Simulation summary

According to r2SCAN, TaVO5 (Cmcm) (at 6 GPa) has a cell length a of 6.851 Å, a unit cell dimension b of 8.628 Å, a length of lattice vector c of 6.947 Å, a mass density of 5.045 g/cc, an average nearest-neighbor distance of 1.787 Å and a minimum first-shell coordination distance d_min of O of 1.731 Å.
At the r2SCAN level, orthorhombic Cu₁₂SbSn₃ (#25) (under biaxial strain of +0.75% in the (001) plane) shows a cell length a of 5.494 Å, a unit cell dimension b of 8.583 Å, a length of lattice vector c of 4.823 Å, a mass density of 9.058 g/cc, an average nearest-neighbor distance of 2.617 Å and a minimum first-shell coordination distance d_min of Cu of 2.580 Å.
At the PBEsol level, monoclinic AgAuPt₂ (#10) (under biaxial strain of +0.75% in the (001) plane) shows a cell length a of 4.869 Å, a unit cell dimension b of 2.806 Å, a length of lattice vector c of 4.923 Å, a mass density of 18.19 g/cc, an average nearest-neighbor distance of 2.806 Å and a minimum first-shell coordination distance d_min of Au of 2.806 Å.
According to r2SCAN, SiGeO4 (P21/c) (+0.75% biaxial strain in the (001) plane) has a cell length a of 5.143 Å, a unit cell dimension b of 4.340 Å, a length of lattice vector c of 5.098 Å, a mass density of 5.277 g/cc, an average nearest-neighbor distance of 1.784 Å and a minimum first-shell coordination distance d_min of O of 1.761 Å.
At the PBE level, cubic Ba₂BiO₆Ta shows a cell length a of 8.675 Å, a mass density of 7.739 g/cc, an average nearest-neighbor distance of 2.250 Å and a minimum distance from Bi to any other atom of 2.335 Å.
According to PBEsol, FePt2Ni (P4/mmm) has a cell length a of 3.812 Å, a length of lattice vector c of 3.634 Å, a mass density of 15.87 g/cc and an average nearest-neighbor distance of 2.633 Å. In experiments on it, a = 3.871, c = 3.635 Å (ferronickelplatinum) and the density is 15.39 g/cm³ (ferronickelplatinum, calculated from X-ray cell).
At the PBE level, a sheet of Hf3ZrSe8 shows a cell length a of 7.559 Å, an average nearest-neighbor distance of 2.689 Å, a vertical distance between the top and bottom atoms of 3.155 Å, a minimum first-shell coordination distance d_min of Se of 2.687 Å and a longest Se–neighbour distance in the first coordination sphere of 2.703 Å.
According to r2SCAN, orthorhombic C₂WZr (#25) (uniaxially strained by -3% along [001]) has a cell length a of 2.882 Å, a unit cell dimension b of 3.102 Å, a length of lattice vector c of 5.232 Å, a mass density of 10.62 g/cc, an average nearest-neighbor distance of 2.216 Å and a minimum first-shell coordination distance d_min of Zr of 2.329 Å.